Simulation summary

amorphous InGaZnO4, Zn atom (bonded to 5 O; to 4 O without the defect; 2.65 Å from the defect) at interstitial H (charge -1; as a hydroxyl; nearest metals Zn at 2.1 Å, Ga at 2.4 Å, In at 2.5 Å, Zn at 2.6 Å and Zn at 2.7 Å) by HSE06 on r²SCAN geometries (remark: such values missed their lab check; a learned potential made the glass; metals trap two of the electrons, and in HSE06 such forms are almost never as stable as charge +1; includes a lasting rearrangement of the glass) -> QCC C_Q for Zn-67 -16.0 MHz
amorphous In-Ga-Zn oxide (In:Ga:Zn = 1:1:2), Zn atom (bonded to 5 O at 2.01 to 2.24 Å), defect-free, quenched sample 4 by HSE06 on r²SCAN geometries (remark: such values missed their lab check; a learned potential made the glass) -> QCC C_Q for Zn-67 -8.4 MHz
amorphous InZnO_x (In/Zn = 1/5), Zn atom (bonded to 4 O at 1.93 to 2.03 Å), defect-free quenched configuration #1 by r²SCAN with semicore states (remark: such values missed their lab check; a learned potential made the glass) -> QCC C_Q for Zn-67 25.6 MHz
a-InGaZnO (In:Ga:Zn = 1:3:6), Zn atom (bonded to 4 O at 1.86 to 2.15 Å), defect-free quenched configuration #1 by HSE06 on r²SCAN geometries (remark: such values missed their lab check; a learned potential made the glass) -> QCC C_Q for Zn-67 -29.0 MHz